Calculated properties

Within r2SCAN-D4/SMD//B3LYP-D4, the combined attack of HF and H3O⁺ in water that cleaves the Hf–N bond of the oxidized hafnium nitride surface model HfF3-NH2 (3 additional explicit water molecules, 1 M preassociated etchant, incoming ligand binds to the metal first) (remark: this method missed its lab check; the metal has fewer neighbors than in many solids, so may react far more easily than its film; the metal may hold too few waters; ωB97M-V's barriers on metals are below measured ones) is found to have a ΔG‡ at 25 °C (maximum rise in G from the reactants or any prior minimum) of 45.6 kJ mol⁻¹ and a log10 k (Eyring, per bond, k in s⁻¹, 25 °C, 1 M preassociated etchant) of 4.8.